ωB97X-D3(BJ) gives the gas-phase reaction Ru(C2H5)Cp(CO)2 + BCl3 → RuCpCl(CO)2 + BCl2CH2CH3 a Ru-C distance (reacting bond in the first reactant) of 2.13 Å, a Ru-C Mayer bond order (reacting bond in the first reactant) of 0.91, a Hirshfeld charge on the Ru in the first reactant of 0.33 e, a B-Cl distance (reacting bond in the second reactant) of 1.74 Å, a B-Cl Mayer bond order (reacting bond in the second reactant) of 1.33 and a Hirshfeld charge on the B in the second reactant of 0.16 e.